First-principles data

Compound, Space group, Case, Functional, Remark, Electron effective mass [m₀], experiment
In2GaPAs2, I-4m2, -, r²SCAN+D3(BJ), -, 0.04, -
CdInGaTe4, I-4, -, DFT (PBEsol), -, 0.09, -
common salt, -, -, DFT (PBE), -, 0.40, -
Mg3ZnO4, "Pm-3m, cubic", -, DFT (PBEsol), -, 0.28, -
HfNiGe, F-43m, -, DFT (PBEsol), -, 0.60, -
zinc-blende BP, F-43m, at 10 GPa, DFT (PBE), -, 0.31, "BP (zincblende, F-43m) at ambient pressure: electron mass 0.67 m_e (300 K)"
B2AsSb, "R3m, rhombohedral", uniaxially strained by -3% along [0001], DFT-LDA, -, 0.31, -
c-boron nitride, -, -, PW91, -, 0.39, -
NaNCO, "R3m, rhombohedral", -, DFT (PBE), -, 0.66, -
LiAsH6, "R-3, rhombohedral", -, r2SCAN meta-GGA, -, 0.40, -
argutite (germanium(IV) oxide), -, -, RPBE, -, 0.24, -
Na3VSe4, "I-43m, cubic", -, DFT (PBEsol), -, 0.62, -
caesium bromide, "Fm-3m, cubic", cell parameters taken from CsI, r2SCAN meta-GGA, -, 0.41, -
AlBP2, "P-4m2, tetragonal", at a pressure of 20 GPa, r2SCAN meta-GGA, -, 0.43, -
indium monophosphide, -, "uniaxial ε_[111] = +2.4%, ε⊥ = 0", DFT (PBE), doubtful: the gap is so narrow that the bands may be inverted, 0.03, unstrained InP (F-43m): electron mass 0.077 m_e (conductivity)
cubic boron monoarsenide, -, under biaxial strain of +1.5% in the (001) plane, GFN1-xTB (tight binding), -, 0.37, -
half-Heusler TiCoAs, F-43m, -, WC, -, 2.75, -
antifluorite Rb2S, Fm-3m, +0.8% biaxial strain in the (001) plane, DFT (PBEsol), -, 0.34, -
Cs3LiF4, "Pm-3m, cubic", -, optB88-vdW, -, 0.55, -
GaAlSb2, "P-4m2, tetragonal", -, r2SCAN meta-GGA, -, 0.13, -
diamond (carbon), -, -, DFT-LDA, -, 0.40, "electron mass 0.386 m_e (diamond, single crystal, conductivity, time-resolved cyclotron resonance)"
scandium trichloride, "Pm-3m, cubic", -, MS2, doubtful, 0.85, -
zinc-blende AlP, F-43m, at 2 GPa, PBEsol+D3, -, 0.31, -
magnesite (magnesium carbonate), "R-3c, rhombohedral", -, DFT (PBEsol), -, 1.18, -
ZrPtGe, "F-43m, cubic", -, mBJ, -, 1.19, -
CdCl2-type cadmium dibromide, -, uniaxially strained by +3% along [11-20], r²SCAN+D3(BJ), -, 0.29, -
2H-stannic sulfide, -, under biaxial strain of -3% in the (0001) plane, PBE+D3, -, 0.37, -
GaScAl2N4, "R-3m, rhombohedral", -, DFT (PBEsol), -, 0.46, -
rock salt strontium monosulfide, -, -, DFT (PBE), -, 0.41, -
Li8SeS3, Pm-3m, -, DFT (PBEsol), -, 0.39, -
CdZn2SSe2, "I-4m2, tetragonal", -, DFT (PBEsol), -, 0.10, -
MgZnSe2, "P3m1, trigonal", -, rSCAN, -, 0.16, -